DFT results

Q: What does r2SCAN+rVV10 give for Cu₆ZrWS₈ in F-43m?
A: The magnetic moment is 0.00 μB/atom.

Q: What does r2SCAN give for the (021) surface plane of Sc₅Co in Cmcm (remark: perhaps lowered by a distortion)?
A: The E_surf is 1.12 J/m^2.

Task: estimate the r2SCAN result for NiRh₂S₄ in C2/m.
Answer: B0 93 GPa

Q: What does r2SCAN+DMFT at 600 K with a fixed double counting, paramagnetic give for MgTi₂Ir₃ in P4/mmm?
A: The DMFT bandgap Eg in the PM phase is 0.0 eV, the ratio of the DMFT effective mass to the band mass is 1.10, the DMFT electronic specific heat coefficient per formula unit is 7.1 mJ/(mol K²), the largest unscreened (instantaneous) local moment along one axis within DMFT is 1.53 Bohr magnetons and the max. long-lived local moment mz (DMFT, PM phase) is 0.10 Bohr magnetons.

Task: estimate the r2SCAN result for CuZnCr₄Se₈ in F-43m.
Answer: shear modulus G 29 GPa and tensile modulus 78 GPa

Task: estimate the r2SCAN result for YO in R-3m.
Answer: formation energy -3.14 eV per atom

Q: What does a photovoltaic cell's simulation (drift-diffusion, with HSE06's gap and AMSET on r2SCAN's bands) give for CdAlSbS in Pca2₁ (light: sun, lifetime: 1, gap: HSE06, bands: semilocal)?
A: The solar cell efficiency is 16.3 %, the PV cell open circuit voltage under solar irradiation is 1.13 V, the short-circuit photocurrent normalised to incident solar power is 174 mA/W and the FF under sunlight is 83 %.

Task: estimate the r2SCAN result for HfPdAs in P-62m.
Answer: formation energy -0.84 eV per atom